Calculations on orthorhombic cesium copper niobium selenide Cs₂CuNbSe₄ (space group Fddd) with r2SCAN + spin-orbit coupling yield a valence-band spin splitting Δ_v of 0.00 meV, a linear-in-k valence-band spin-splitting parameter of 0.00 eV Å, a spin splitting of the conduction band of 0.00 meV and a conduction-band spin-splitting constant α of 0.00 eV Å. Calculations on orthorhombic cesium mercury gold selenide CsHgAuSe₂ (space group Cmme) with r2SCAN + spin-orbit coupling yield a valence-band spin splitting Δ_v of 0.00 meV, a linear-in-k valence-band spin-splitting parameter of 0.00 eV Å, a spin splitting of the conduction band of 0.00 meV and a conduction-band spin-splitting constant α of 0.00 eV Å. With r2SCAN + spin-orbit coupling, we obtain for monoclinic C₈H₁₂ClN₃O₃S (space group P2₁) a valence-band spin splitting Δ_v of 0.00 meV and a spin splitting of the conduction band of 0.00 meV. Calculations on orthorhombic K₂VO₂F₃ (space group Pnma) with r2SCAN + spin-orbit coupling yield a valence-band spin splitting Δ_v of 0.00 meV, a linear-in-k valence-band spin-splitting parameter of 0.00 eV Å, a spin splitting of the conduction band of 0.00 meV and a conduction-band spin-splitting constant α of 0.00 eV Å.